r2SCAN gives Li3YAu12 (space group Im-3m) a formation energy of -0.41 eV/atom.

DD-r2SCANH with spin-orbit coupling gives PbSc2O4 (space group Pnma) a calculated Eg of 3.76 eV.